With r²SCAN+U, we obtain for BaW2O6 in C2/m a sizes of spin moments (with spin-orbit coupling, W) of 0.44 μB and a net spin moment (with spin-orbit coupling) of 1.96 μB per formula unit.
Calculations on Fr2OsF6 in P-3m1 with r2SCAN meta-GGA yield a sizes of spin moments (with spin-orbit coupling, Os) of 0.94 μB.
Calculations on NiMn2Te6 in P-31m with r²SCAN+rVV10 yield a sizes of spin moments (with spin-orbit coupling, Ni) of 0.26 μB, a sizes of spin moments (with spin-orbit coupling, Mn) of 3.64 μB and a net spin moment (with spin-orbit coupling) of 6.53 μB per formula unit.
With r2SCAN meta-GGA, we obtain for PbPu(HF2)2F4 in C2/m a sizes of spin moments (with spin-orbit coupling, Pu) of 3.35 μB and a net spin moment (with spin-orbit coupling) of 3.85 μB per formula unit.
With r2SCAN meta-GGA, we obtain for Sr2PuO4 in Pbam a sizes of spin moments (with spin-orbit coupling, Pu) of 3.33 μB.
Calculations on Ba4In2Am2O11 in Amm2 with r2SCAN meta-GGA yield a sizes of spin moments (with spin-orbit coupling, Am) of 4.35 μB.
Calculations on EuTeO4 in P2 with r2SCAN meta-GGA yield a sizes of spin moments (with spin-orbit coupling, Eu) of 6.21 μB and a net spin moment (with spin-orbit coupling) of 5.98 μB per formula unit.
With r²SCAN+rVV10, we obtain for RbCr3Te5 in C2/m a sizes of spin moments (with spin-orbit coupling, Cr) of 3.16 μB and a net spin moment (with spin-orbit coupling) of 3.02 μB per formula unit.